{"formula": "4H-SiC", "case": "Co_Si, 4H phase, 1×10²⁰ cm⁻³ defects on Si h sites, charge state +1, without free-carrier scattering, orientationally averaged", "xc": "r²SCAN + T-matrix and Boltzmann transport", "remark": "this method missed its lab check on dopants that give free carriers", "κL (300 K, defect mass perturbation only) [W m⁻¹ K⁻¹]": 270}